First-principles data

Ba3CrSb2O9 (P-3m1)
functional: DFT-r2SCAN
mean local plus induced spin moment per Cr atom: 3.53 μ_B

RuRbCl6 (#166)
functional: r2SCAN+rVV10
mean local plus induced spin moment per Ru atom: 3 μ_B